First-principles data

formula  case  theory  remark  log10 of the uptake rate on W(110) over that on Si3N4 (150 °C)  log10 of the uptake rate on W(110) over that on Si3N4 (250 °C)  log10 of the uptake rate on W(110) over that on Si3N4 (350 °C)
bare W(110) versus amorphous Si3N4 with 4.3 NH2 and 4.3 NH per nm²  initial uptake of methoxo(methyl)bis(methylcyclopentadienyl)hafnium after the inhibitor (dimethylamino)trimethylsilane (100 Pa; a full layer wherever it stays), precursor at 10 Pa  transition-state theory on r2SCAN+rVV10 (no better than guessing on published processes)  this method missed its lab check on sticking probabilities; first steps on ideal surfaces, not a film's selectivity; one patch of a glass that a learned potential made; the slab has a lower form; this approach missed its lab check on selectivity; uptake on W(110) is rough  -1.7  -1.4  -1.1